Calculated properties

lithium superoxide (Pa-3) by r²SCAN -> density of states within about 0.4 eV of the Fermi level 1.222 states/eV per atom
Cu5AuAg2 (Amm2) by EAM (force field) -> shear modulus (Hill average) 25.10 GPa, Young's modulus (Hill average) 70.29 GPa, Poisson's ratio (Hill average) 0.400, longitudinal speed of sound in a polycrystal 3.754 km/s, transverse speed of sound in a polycrystal 1.531 km/s, elastic Debye temperature 213.3 K
caesium hexafluoroaluminate (I4/m) by GGA-PBEsol -> electron effective mass 0.43 m_e
ZrCo2P2 (I4/mmm) by LDA (VWN) -> density of states within about 0.2 eV of the Fermi level 0.655 states/eV per atom, spin polarisation near the Fermi level 0.03 %, largest spin moment on one atom 0.364 μB
InAgSeTe (R3m) by HSE -> computed band gap 0.00 eV
Sn2Ga4FeSc2 (I4/mmm), -0.75% (001) biaxial strain by MACE-MPA-0 (machine-learned potential) -> volume 19.1 Å³/atom
NbHfS4 (P-3m1), under uniaxial strain of +2.4% in the [1-100] direction, other dimensions fixed by rVV10 -> density of states within about 0.4 eV of the Fermi level 0.392 states/eV per atom, energy relative to the unstrained cell 5.261 meV/atom, uniaxial stress, positive in tension 3.225 GPa
RbMg3CdP3 (Pmm2), on the lattice of CsMg3CdP3 by mBEEF (remark: doubtful) -> hole mass (harmonic mean over directions) 1.004 m_e
CaLaY2Te4 (Cmmm) by PET-OMat-S (machine-learned potential) -> energy relative to the P2/m order 18.98 meV/atom
Sc6Lu2SbAs7 (Imm2), uniaxially strained by -1% along [010] by GGA-PBEsol -> volume 20.8 Å³/atom
NiPt (Pmmn), uniaxially strained by +2% along [001] by GGA-PBEsol -> orbital moment of the most magnetic element 0.023 μB, energy relative to the unstrained cell 3.162 meV/atom, uniaxial stress, positive in tension 3.396 GPa
Hf2Au4Cd3 (P-3m1) by PET-MAD-S 1.6 (machine-learned potential) -> elastic constant C44 24.72 GPa, Poisson's ratio (Hill average) 0.387, longitudinal speed of sound in a polycrystal 3.199 km/s, transverse speed of sound in a polycrystal 1.374 km/s, elastic Debye temperature 173.0 K